First-principles data

We ran r2SCAN on PrAl2Si2 (space group P-3m1) and found that its interband ε2 (3 eV) is 17 and its interband ε2 (5 eV) is 12.

We ran r2SCAN on Ni₂ZnGe₂ (space group P3̄m1) and found that its interband ε2 (0.5 eV) is 21, its interband ε2 (0.75 eV) is 19, its interband ε2 (1 eV) is 22, its interband ε2 (1.25 eV) is 23, its interband ε2 (1.5 eV) is 23 and its interband ε2 (2 eV) is 23.

We ran r2SCAN on Fe₂NiPt₃ (space group P4/mmm) and found that its interband ε2 (0.5 eV) is 49, its interband ε2 (0.75 eV) is 32, its interband ε2 (1 eV) is 26, its interband ε2 (1.25 eV) is 24, its interband ε2 (1.5 eV) is 25 and its interband ε2 (2 eV) is 27.

We ran r2SCAN on La₂AsO₂ (space group I4/mmm) and found that its interband ε2 (3 eV) is 0.66 and its interband ε2 (5 eV) is 3.5.

When SrCaZnIn (space group F4̄3m) is calculated with r2SCAN, the interband ε2 (3 eV) is 5.3 and the interband ε2 (5 eV) is 5.4.

When ordered Sr₀.₅Ca₀.₅Pd₅ (space group Pmmm) is calculated with r2SCAN, the interband ε2 (0.5 eV) is 39, the interband ε2 (0.75 eV) is 38, the interband ε2 (1 eV) is 44, the interband ε2 (1.25 eV) is 41, the interband ε2 (1.5 eV) is 28 and the interband ε2 (2 eV) is 17.

When Am₂O₂Se (space group P3̄m1) is calculated with r2SCAN, the interband ε2 (3 eV) is 2.2 and the interband ε2 (5 eV) is 5.4.

We ran r2SCAN on Sr₂CaRh₄Sn₃ (space group P4̄m2) and found that its interband ε2 (3 eV) is 9.2 and its interband ε2 (5 eV) is 4.2.

We ran r2SCAN on YIrSi₂ (space group Cmcm) and found that its interband ε2 (0.5 eV) is 48, its interband ε2 (0.75 eV) is 35, its interband ε2 (1 eV) is 25, its interband ε2 (1.25 eV) is 18, its interband ε2 (1.5 eV) is 15 and its interband ε2 (2 eV) is 14.

When TiV₃Ru₄ (space group Pmmm) is calculated with r2SCAN, the interband ε2 (3 eV) is 31 and the interband ε2 (5 eV) is 14.

We ran r2SCAN on La₃Pd₄Zn₄ (space group C2/m) and found that its interband ε2 (0.5 eV) is 90, its interband ε2 (0.75 eV) is 53, its interband ε2 (1 eV) is 40, its interband ε2 (1.25 eV) is 28, its interband ε2 (1.5 eV) is 21 and its interband ε2 (2 eV) is 11.

When ZrRh₄Zn₃ (space group P4/mmm) is calculated with r2SCAN, the interband ε2 (3 eV) is 18 and the interband ε2 (5 eV) is 9.1.